Crystal, Symmetry, Case, Functional, Remark, Result, expt.
Mo₂SSe₃, Pmn2₁, -0.8% biaxial strain parallel to (001), rev-vdW-DF2, -, harmonic mean of the directional hole effective masses 1.018 m_e; E_strain 1.946 meV atom⁻¹; average in-plane stress (tensile positive) -1.848 GPa, -
CaMgB₈, Pmn2₁, -, r2SCAN, doubtful: it includes the strain energy of another functional's geometry, E_f -0.26 eV per atom, -
AgO₄I, I4̄2m, -, r2SCAN+rVV10, -, average electron effective mass 0.37 m_e, -
SnSi2CGe2, Imm2, +2.4% uniaxial strain along [010], MS2, -, computed bandgap energy 0.20 eV, -
NbWReS₆, -, "two-dimensional crystal, uniaxial ΔL/L0 = +1% along the in-plane direction orthogonal to a shortest lattice vector", PBE, -, unit-cell edge length a 3.200 Å; unit cell dimension b 16.82 Å; average nearest-neighbour interatomic distance 2.416 Å; vertical distance between the top and bottom atoms 3.202 Å; shortest Nb nearest-neighbour distance 2.463 Å; largest Nb–ligand distance in the first coordination shell 2.468 Å, -
BAlN₂, P4̄m2, -, PBE, -, crystallographic density Dx 3.336 g/cc; average nearest-neighbour interatomic distance 1.702 Å; unit-cell edge length a 2.812 Å; c lattice constant 4.142 Å; average of the 4 shortest interatomic distances from the B site 1.653 Å, -
As₃GaN₄, P3m1, -, PET-MAD-S 1.6 (machine-learned potential), -, E_f 0.41 eV per atom, -
W₂MoS₃Se₃, -, two-dimensional crystal, GFN1-xTB (tight binding), -, computed bandgap energy 1.82 eV, -
TiVO₄, P2₁/m, -4.5% biaxial (100) strain at constant perpendicular cell length, PBE, -, magnetization M 0.17 μ_B/atom, -
CSi₅N₈, I4̄, -, HSE06@PBE, -, computed bandgap energy 3.67 eV, -
cubic perovskite CsPbBr₃, -, -, LDA, -, computed minimum vertical band gap 1.121 eV, -
TiO₂, Pnma, +0.75% shear deformation between [100] and [001], PBE, -, computed bandgap energy 3.14 eV, unstrained TiO2 (phase not stated): band gap 3.2 eV (pure)